First-principles data

γ-InSe, two-dimensional (2D) nanosheet, 3 layers by r²SCAN+D3(BJ) -> electron effective mass 0.16 m₀
Cs₂PbGeI₆ (P4/m) by TPSS -> electron effective mass 0.19 m₀
KNaTaAsO₆ (F4̄3m) by DFT-r2SCAN -> electron effective mass 0.36 m₀
Ag₈SO₃ (F4̄3m) by DFT-PBE -> electron effective mass 0.42 m₀
Ba₂Sr₂Zr₂SnPbO₁₂ (P4̄m2) by DFT-PBEsol -> electron effective mass 0.38 m₀
SnBiSbTe4 (R3m) by DFT (LDA) (remark: doubtful: the gap is so narrow that the bands may be inverted) -> electron effective mass 0.10 m₀
YAl₂InN₄ (Cmmm) by PW91 -> electron effective mass 0.14 m₀
Zr₂TiSi₃O₁₂ (P2) by DFT-PBEsol -> electron effective mass 2.18 m₀
ZrSn₃Se₈ (P3̄m1), two-dimensional (2D) nanosheet, 2 layers by revTPSS -> electron effective mass 0.31 m₀
In₂Al₃P₄As (Imm2) by DFT-PBE (remark: doubtful) -> electron effective mass 0.41 m₀
Ba₂SrPbHf₄O₁₂ (I4/mmm) by DFT-PBE (remark: doubtful) -> electron effective mass 0.94 m₀
InGa₂N₃ (Cm) by DFT-PBE -> electron effective mass 0.09 m₀